First-principles data

Calculations on HfS2 (P-3m1) with 2.08% of the Hf sites occupied by Re (3.1×10²⁰ cm⁻³) (bulk layered crystal, periodic array of neutral dopants, at the undoped r2SCAN+rVV10 lattice, no spin-orbit coupling) with r2SCAN on r2SCAN+rVV10 geometries (remark: not checked against measurements) yield a first moment of the minority-spin Re d-derived conduction-band level, measured from the VBM of 1.39 eV, an E_min − E_VBM of the minority-spin Re d level in the conduction band of 1.23 eV, an upper band edge of the Re d level (minority spin) in the CB above the VB edge of 1.47 eV, an electron occupancy of the spin-down (minority) Re d level in the conduction band of 0.0 % and a Re site projection of the spin-minority Re d-derived conduction-band state of 47 %.